Computed values

[HSE06] In3Al3B2N8 (Cmm2), Pb substituting for In (site 2 of 2), 1 in 6 (remark: doubtful: the run may have ended in a false, metastable or unconverged electronic or spin state): computed largest spacing between adjacent energy levels near the Fermi level = 0.914 eV, computed HOMO-LUMO gap = 0.000 eV, total magnetic moment per cell = 0.000 μB, maximum spin magnetic moment on a single atom = 0.000 μB
[r2SCAN] ordered Ta0.25Nb0.75P (P1, No. 1): cell parameter a = 4.716 Å, unit-cell parameter b = 6.188 Å, unit-cell edge length c = 9.433 Å
[MS1] Ti3CN2 (P4/nmm, No. 129): DOS within ~0.4 eV of E_F = 0.328 states/eV per atom
[r2SCAN] indium titanium fluoride (InTiF5) (Imm2, No. 44), (010) slab, t_film = 8.9 Å: computed VBM–CBM gap = 1.82 eV
[HSE06] potassium silver carbide (KAgC2) (P4/mmm, No. 123), neutral V_Ag, pure-element reservoirs, 32-atom supercell (remark: doubtful: it includes the strain energy of another functional's geometry): formation enthalpy = 3.64 eV
[HSE06] CaRh2O6 (P-31m), neutral Rh vacancy, 27-atom cell, from the pure elements (remark: doubtful: it includes the strain energy of another functional's geometry): formation enthalpy = 6.07 eV
[PBE0] Ga3As2Sb (R3), neutral Ga vacancy (site 4 of 4), 24-atom cell (remark: doubtful: the moment doesn't fit the electron count, so bands are partly filled on this k-mesh): total magnetic moment per cell = 0.750 μB, maximum spin magnetic moment on a single atom = 0.137 μB
[HSE06] Cu2AlTeSe2 (Cmc21, No. 36): computed VBM–CBM gap = 0.00 eV
[PET-OMat-S (machine-learned potential)] Ni4CuAuAl10 intermetallic (C2, No. 5): shear modulus (VRH average) = 51.12 GPa, VRH-averaged elastic modulus E = 134.5 GPa, highest Γ-point phonon frequency of the simulation cell = 416.4 1/cm, mixing energy relative to Ni2CuAl5 and Ni2AuAl5 in the P2 structure = -0.716 meV atom⁻¹, ν (Hill average) = 0.316, polycrystalline longitudinal elastic wave velocity v_l = 5.764 km s⁻¹
[HSE06] La3Au3Bi4 (I-43d), Se substituting for Bi, 1 in 16: computed largest spacing between adjacent energy levels near the Fermi level = 0.677 eV, computed HOMO-LUMO gap = 0.000 eV
[HSE06] Sn3Ge3Se2Te4 (P1, No. 1), neutral Se_i, 24 atoms/cell: computed largest spacing between adjacent energy levels near the Fermi level = 0.364 eV, computed HOMO-LUMO gap = 0.364 eV
[HSE06] Ta2V2CN3 (P3m1, No. 156): computed VBM–CBM gap = 0.00 eV
[r2SCAN] magnesium molybdenum fluoride (MgMoF5) (C2/c, No. 15), neutral V_F (site 1 of 3), 28 atoms/cell (remark: not the ground state): maximum spin magnetic moment on a single atom = 1.957 μB
[r2SCAN] HfMnIr2 intermetallic (Fm-3m, No. 225), (110) slab, t_film = 4.4 Å: computed VBM–CBM gap = 0.00 eV
[PBEsol] InAsS3 (Immm, No. 71) (remark: doubtful: it relaxed to a cell whose proportions differ from the given one's by over 8%): direction-averaged hole mass m_h (harmonic mean) = 0.686 m_e
[r2SCAN+SOC] WSeTe, sheet: DOS within ~0.4 eV of E_F = 0.233 states/eV per atom
[PBEsol+DMFT] Ti3InAl4N8 (P3m1): maximum dynamically screened moment of a d shell in the paramagnetic state = 0.293 μB, highest instantaneous on-site magnetic moment of the d electrons = 1.406 μB, mass enhancement m*/m = 1.320
[r2SCAN] IrPt4Ni5 intermetallic (P4/mmm, No. 123), (101) slab, t_film = 10.6 Å: average nearest-neighbor distance = 2.520 Å, extent of the slab's atomic coordinates along the surface normal = 9.918 Å, shortest interatomic distance = 2.377 Å
[HSE06] Sc3Au2Zn4 intermetallic (C2/m, No. 12): DOS within ~0.4 eV of E_F = 0.391 states/eV per atom
[vdW-DF2] FeCu8 intermetallic (I4/mmm, No. 139) (remark: not the ground state): DOS within ~0.2 eV of E_F = 0.623 states/eV per atom, spin polarization near E_F = -56.57 %, maximum spin magnetic moment on a single atom = 2.381 μB
[r2SCAN] cesium rubidium aluminum chloride (Cs2RbAlCl6) (Fm-3m, No. 225), Ba_Rb, site fraction 1/4: substitutional energy = 1.14 eV
[r2SCAN-L] ZrFe6P4 (P-6m2): DOS within ~0.4 eV of E_F = 0.667 states/eV per atom
[HISS] potassium lithium scandium chloride (K2LiScCl6) (I4/m, No. 87), (100) slab, t_film = 13.8 Å: computed VBM–CBM gap = 5.69 eV
[PBEsol] HfGeO4 (100) surface (P4/nbm, No. 125), t_film = 5.1 Å: ionisation energy = 7.38 eV
[PBEsol] lead tin sulfide (PbSnS2) (C2/m, No. 12), (010) slab, t_film = 8.2 Å: ionisation energy = 4.68 eV
[r2SCAN] L12 TaRh3, Zr_Ta, site fraction 1/8: cell parameter a = 3.877 Å, mean distance between the dopant and its 12 nearest neighbours = 2.777 Å, atomic volume change ΔΩ/Ω_0 = 0.602 %
[PBEsol] nickel bismuth telluride (NiBiTe) (P3m1, No. 156): formation energy from the elements = -0.19 eV per atom
[HSE06] ScTiIr intermetallic (P31m, No. 157), Mn_Ti, site fraction 1/9 (remark: doubtful): substitutional energy = 0.32 eV
[PBEsol] PdGaF6 (P-1): atomic volume = 12.4 Å^3/atom
[r2SCAN] Bi2Mg2KRb (P4mm, no. 99), neutral K-on-Rb antisite, 24-atom cell: average outward relaxation of the first-neighbor shell around the defect = -0.008 Å, displacement d_max of the most displaced host atom = 0.017 Å
[LDA] scandium nickel arsenide (ScNi4As2) (P42/mnm, No. 136), Zr_Sc, site fraction 1/4 (remark: doubtful: it includes the strain energy of another functional's geometry): substitutional energy = 0.20 eV
[r2SCAN] SrLa2Ag (P4mm), neutral Sr vacancy, 32-atom cell: DOS within ~0.4 eV of E_F = 1.144 states/eV per atom